DFT-PBEsol run on Rh5B4 (space group P63/mmc, No. 194), biaxial ε∥ = +1.2%, (10-10) plane finished: E_strained − E_unstrained = 2.988 meV per atom, direction-averaged in-plane stress σip (positive for tension) = 3.747 GPa
DFT-PBE run on ordered PbTe0.25Se0.75 (space group Pm-3m, No. 221), [111] axis strained uniaxially by -1.2% finished: E_strained − E_unstrained = 0.674 meV per atom, uniaxial stress (+ tensile, − compressive) = -0.560 GPa
DFT-PBEsol run on Al4PSb3 (space group Pmm2), +2% biaxial strain in the (001) plane finished: E_strained − E_unstrained = 5.590 meV per atom, direction-averaged in-plane stress σip (positive for tension) = 1.654 GPa
PW91 run on Cs5RbBr6 (space group P2/m, No. 10), [100] axis strained uniaxially by -1.6% finished: E_strained − E_unstrained = 0.691 meV per atom, uniaxial stress (+ tensile, − compressive) = -0.352 GPa
PET-MAD-S 1.6+D3(BJ) (machine-learned potential) run on MgS (space group P63mc, No. 186), biaxial ε∥ = -1.5%, (11-20) plane finished: E_strained − E_unstrained = 2.642 meV per atom, direction-averaged in-plane stress σip (positive for tension) = -1.201 GPa
DFT (r2SCAN) run on Ba2ZrPbO6 (space group P4/mmm, No. 123), [001] axis strained uniaxially by +1% finished: E_strained − E_unstrained = 1.097 meV per atom, uniaxial stress (+ tensile, − compressive) = 2.270 GPa
EAM (force field) run on CoPd3Ni2 (space group C2/m, No. 12), -4.5% strain along [001], no Poisson relaxation finished: E_strained − E_unstrained = 23.87 meV per atom, uniaxial stress (+ tensile, − compressive) = -13.58 GPa
DFT-PBE run on CuSn4 (space group Ccce, No. 68), biaxial ε∥ = -1%, (001) plane finished: E_strained − E_unstrained = 2.214 meV per atom, direction-averaged in-plane stress σip (positive for tension) = -1.041 GPa
DFT-PBE run on rhombohedral BiFeO3 (space group R3c, No. 161), biaxial ε∥ = -3%, (0001) plane (remark: not the ground state; doubtful) finished: E_strained − E_unstrained = 16.06 meV per atom
rev-vdW-DF2 run on ordered MoSe0.25Te1.75 (space group Pm, No. 6), (001) in-plane biaxial strain of -2.4%, no out-of-plane cell relaxation finished: E_strained − E_unstrained = 15.62 meV per atom, direction-averaged in-plane stress σip (positive for tension) = -4.325 GPa
DFT-PBEsol run on K3TaO8 (space group I-42m), -1.6% biaxial strain in the (001) plane finished: E_strained − E_unstrained = 2.990 meV per atom, direction-averaged in-plane stress σip (positive for tension) = -1.805 GPa
MACE-MPA-0 (machine-learned potential) run on marcasite-type OsP2 (space group Pnnm, No. 58), [100] axis strained uniaxially by -1% finished: E_strained − E_unstrained = 1.333 meV per atom, uniaxial stress (+ tensile, − compressive) = -2.864 GPa
DFT-PBE run on AgInAsCl (space group I212121, No. 24), (001) in-plane biaxial strain of +2%, no out-of-plane cell relaxation finished: E_strained − E_unstrained = 3.516 meV per atom, direction-averaged in-plane stress σip (positive for tension) = 1.059 GPa
PET-MAD-S 1.6 (machine-learned potential) run on Ti4CN (space group I-4m2, No. 119), +2% strain along [100], no Poisson relaxation finished: E_strained − E_unstrained = 5.579 meV per atom, uniaxial stress (+ tensile, − compressive) = 6.892 GPa
MACE-MPA-0 (machine-learned potential) run on In2Ga3AlAs6 (space group Cm, No. 8), biaxial ε∥ = +1%, (001) plane finished: E_strained − E_unstrained = 1.463 meV per atom, direction-averaged in-plane stress σip (positive for tension) = 0.899 GPa
PET-OMat-S (machine-learned potential) run on B1 GdN, biaxial ε∥ = +1%, (110) plane finished: E_strained − E_unstrained = 2.874 meV per atom, direction-averaged in-plane stress σip (positive for tension) = 2.960 GPa